Simulation summary

TiTaWAl (110) surface [F-43m], thickness t = 9.0 Å / PET-OMat-S (machine-learned potential) / surface energy σ: 2.16 J/m^2
Pd3Au4Cu (010) surface [C2/m], thickness t = 10.0 Å / DFT (PBEsol) / surface energy σ: 1.56 J/m^2
Y3Ru2Ni (101) surface [P4/mmm], thickness t = 9.6 Å / LDA (VWN) (remark: doubtful: it includes the strain energy of another functional's geometry) / surface energy σ: 1.89 J/m^2
MgZrSb (001) surface [P4/nmm], thickness t = 14.7 Å / hybrid DFT (HSE06) (remark: doubtful: it includes the strain energy of another functional's geometry) / surface energy σ: 0.63 J/m^2
La3AuAg3 (100) surface [Imm2], thickness t = 7.4 Å / hybrid DFT (HSE06) (remark: doubtful: it includes the strain energy of another functional's geometry) / surface energy σ: 0.83 J/m^2
Fe3Al2B2 (110) surface [Cmmm], thickness t = 11.4 Å / SevenNet-l3i5 (machine-learned potential) / surface energy σ: 2.75 J/m^2
HfRh2Al5 (100) surface [I4/mmm], thickness t = 4.1 Å / optPBE-vdW (remark: doubtful: it includes the strain energy of another functional's geometry) / surface energy σ: 1.87 J/m^2
Ga3BN2P2 [P3m1], (11-20) surface, 6.7 Å film / PET-OMat-S (machine-learned potential) / surface energy σ: 0.43 J/m^2
Y3ZnGa2 (10-10) surface [P-3m1], thickness t = 12.9 Å / DFT (PBEsol) / surface energy σ: 1.31 J/m^2
Nb4Ru5Ir [P-1], (001) surface, 12.2 Å film / DFT (r2SCAN) / surface energy σ: 2.81 J/m^2
Ca4In2O (001) surface [I41/amd], thickness t = 6.8 Å / MACE-MPA-0 (machine-learned potential) / surface energy σ: 0.58 J/m^2
ScPd2In2 (0001) surface [P-3m1], thickness t = 5.5 Å / MS-PBEl / surface energy σ: 0.96 J/m^2
VPd5 (010) surface [Cmmm], thickness t = 22.8 Å / MEAM (force field) / surface energy σ: 1.77 J/m^2
Hf2CSb (11-20) surface [R-3m], thickness t = 10.1 Å / r2SCAN+rVV10 / surface energy σ: 1.98 J/m^2
CaMg2Ir (001) surface [Cmcm], thickness t = 12.0 Å / MACE-MPA-0 (machine-learned potential) / surface energy σ: 0.78 J/m^2
TiRh2 (100) surface [Pnma], thickness t = 10.5 Å / r2SCAN-L (remark: doubtful: it includes the strain energy of another functional's geometry) / surface energy σ: 2.39 J/m^2
TaMo2C (11-20) surface [P63/mmc], thickness t = 6.0 Å / DFT (PBEsol) / surface energy σ: 3.08 J/m^2
YSiO [R-3m], (11-20) surface, 5.6 Å film / DFT (r2SCAN) / surface energy σ: 1.42 J/m^2
Sr3Mg2Al4 (010) surface [C2/m], thickness t = 9.6 Å / DFT (PBEsol) / surface energy σ: 0.74 J/m^2
PdAuIn2 (10-10) surface [P-3m1], thickness t = 10.9 Å / BLYP (remark: doubtful: it includes the strain energy of another functional's geometry) / surface energy σ: 0.50 J/m^2
scheelite-type lutetium orthovanadate (101) surface [I41/a], thickness t = 9.0 Å / HISS (remark: doubtful: it includes the strain energy of another functional's geometry) / surface energy σ: 1.04 J/m^2
MoPt5 (010) surface [Cmmm], thickness t = 17.7 Å / mBEEF (remark: doubtful: it includes the strain energy of another functional's geometry) / surface energy σ: 1.70 J/m^2
Sn2Se3 [R-3c], (0001) surface, 9.7 Å film / r2SCAN+D3(BJ) (remark: doubtful: it includes the strain energy of another functional's geometry) / surface energy σ: 0.24 J/m^2
AlGeO3 (11-20) surface [P-31m], thickness t = 4.8 Å / r2SCAN+D3(BJ)-ATM / surface energy σ: 1.75 J/m^2